(100)-oriented ThCo2Sn2 surface [P4/nmm], 6.6 Å thick film by PBEsol -> calculated band gap 0.00 eV
LiBaPdH3 [P63/mmc] by HSE06@PBE -> calculated band gap 2.29 eV